Computed values

According to HSE06 on r2SCAN geometries, a Zn atom (bonded to 4 O at 1.94 to 2.16 Å) in InGaZnO₄ (amorphous, low density, 5.53 g/cm³) (defect-free, quenched sample 4) (remark: such values missed their lab check; a learned potential made the glass) has a ⁶⁷Zn quadrupolar coupling constant C_Q of -23.2 MHz.